Computed values

| compound | space group | method | result |
|---|---|---|---|
| SrPd$_{2}$GeSb | P4/nmm, #129 | r2SCAN | unscreened plasma energy of free electrons 5.01 eV; least unscreened plasma energy over polarisations 3.99 eV; lowest plasmon 12.72 eV; plasmonic quality −ε1/ε2 at 633 nm 0.97; sunlight absorbed by an opaque piece 35 %; daylight through a 10 nm film 51 % |
| La2YFeBi | P4/mmm | r2SCAN+rVV10 | calculated band gap with spin-orbit coupling 0.00 eV |